At the HSE06 on r2SCAN geometries level, an O atom (bonded to 1 In, 1 Ga and 1 Zn; 2.96 Å from the defect) at an O vacancy holding one H (charge -1; as H on metal; the missing O was bonded to 2 In and 1 Zn; nearest metals In at 2.0 Å, In at 2.1 Å, Zn at 2.7 Å, Zn at 3.5 Å and In at 3.6 Å) in InGaZnO₄ in a low-density amorphous state at 5.53 g/cm³ (remark: such values missed their lab check; a learned potential made the glass; it may ionize in a larger cell; metals trap two of the electrons, and in HSE06 such forms are almost never as stable as charge +1) shows a NQCC C_Q for ¹⁷O of 5.30 MHz.